With DD-r2SCANH with spin-orbit coupling, we obtain for trigonal ThMo2O8 in #164 an excess of the least direct gap over the band gap by DD-r2SCANH of 0.13 eV. With DD-r2SCANH with spin-orbit coupling, we obtain for rhombohedral PbTiO3 in #160 an excess of the least direct gap over the band gap by DD-r2SCANH of 0.08 eV.